Simulation summary

IrPt2 [P-3m1] | DFT-r2SCAN | average volume per atom: 14.9 Å³ per atom